First-principles data

formula  system  functional  shortest bond length from Ru to the ligand's carboxyl O [Å]  longest bond length from Ru to the ligand's carboxyl O [Å]  bond length from Ru to water [Å]
Ru(C3H2O4)2(H2O)2²⁻ ion in water solution  octahedral, singlet, ligand bound by 4 carboxyl O; ligand, in any protonation state: malonate  B3LYP-D4/C-PCM with no outer waters  2.085  2.103  2.181